Computed values

Formula; System; Theory; Remark; Result
hydrogen-covered silicon (001)-2×1 surface with its in-plane lattice parameter changed by −3.0%; "reaction SiH4(g) + H* → SiH3* + H2(g) (exchange with a surface group; the molecule's Si atom gives one of its own H atoms to the leaving group, and takes the surface's) at a surface Si atom, lateral cell area of 2.22 nm²"; r²SCAN+rVV10; not checked against measurements; "activation barrier (from the adsorbed state) 2.35 eV; transition-state energy (relative to the separated reactants) 2.21 eV; reverse barrier (from the adsorbed products) 2.41 eV; overall barrier (largest rise from any state to a later one, desorption included) 2.35 eV"
hydroxylated monoclinic ZrO₂ (-111) facet with 4.5 μ-OH groups per nm²; "surface O atom (bonded to 3 Zr, and to Zr of the adsorbate; 0.7 Å below the adsorbate-free surface's top heavy atom) beside the adsorbed product of the step (O)2Zr(C5H5)(NMe2)* + H2O → (O)2Zr(C5H5)(OH)* + HNMe2 (earlier: ZrCp(NMe2)3 binds at O-H and loses NMe2 as HNMe2, then the grafted group loses NMe2 as HNMe2 to another O-H), surface coverage 0.75 nm⁻²"; r²SCAN+rVV10; the product may have lower forms; "shortest bond length O-Zr 2.14 Å; longest bond length O-Zr 2.35 Å; bond length O-Zr (to the adsorbate) 2.25 Å"
atomic Al adsorbed on Al/Ni-terminated NiAl(110) precovered with 12.2 Al per nm²; lateral cell area: 1.64 nm²; rev-vdW-DF2; the surface itself rearranges; "shortest bond from adsorbate Al to surface Al 2.71 Å; shortest bond from adsorbate Al to surface Ni 2.81 Å"
the reaction Al(acac)Cl2* → Al(acac)Cl* + Cl* on Al/Co-terminated CoAl(110); acac: acetylacetonate; harmonic transition-state theory on optB88-vdW//rev-vdW-DF2; "the same calculation in rev-vdW-DF2 missed its lab check on barriers; the saddle has no imaginary mode on a rigid slab"; "log10 of the forward rate constant in s⁻¹ (200 °C) 9.3; log10 of the forward rate constant in s⁻¹ (300 °C) 9.8; log10 of the forward rate constant in s⁻¹ (400 °C) 10.1; log10 of the reaction probability per collision from the gas (300 °C) 0.0"
gas-phase dissociative ionization e⁻ + n-C6H14 → CH3CH2CH2CH2CH2⁺ (rearranged) + CH3 + 2 e⁻; parent molecule: hexane; r²SCAN-D4//ωB97X-D3(BJ); -; thermochemical threshold energy at 0 K 10.36 eV
non-crystalline TiO₂; reaction Ti-O + NH3 → Ti-NH2 + H-O of one molecule with one Ti-O bond, bond with min. ETS among those tested; r²SCAN+rVV10; "barely checked against measurements; a learned potential made the glass; probably about 0.2 eV too low, to judge by coupled cluster on molecules; the search is unsure in glasses with a metal; the attacked bond doesn't fully break"; activation barrier (from the molecule's lowest state beside the bond) 1.07 eV
phosphosilicate glass (P/Si molar ratio 0.125, simulated as Si₃₂P₄O₇₄); one HF molecule, most stable site in a single supercell, center 2.61 Å from the nearest unperturbed host atom, shortest guest–host distance d(H–O) = 1.53 Å; r²SCAN on r²SCAN+rVV10 geometries; "not checked against measurements; the glass is a bond-switching model"; solution energy (from the free gas, negative if bound) -0.59 eV
InGaZnO₄ in a low-density amorphous state at 5.53 g/cm³; "Zn atom (neighbours O at 1.86, 1.92, 2.08 and 2.09 Å; nearest metal Zn at 2.89 Å; 2.42 Å from the defect) at interstitial H (charge +1; as a hydroxyl; nearest metals Zn at 2.4 Å, Zn at 2.4 Å, Zn at 2.4 Å, Ga at 2.4 Å and In at 2.7 Å)"; LAK ΔSCF on r²SCAN geometries; "not checked against measurements; a learned potential made the glass; without the cell's charged background, about 0.2 eV higher per unit of positive charge"; core-level Zn 2p binding-energy shift (relative to its element's mean in the defect-free film) 0.27 eV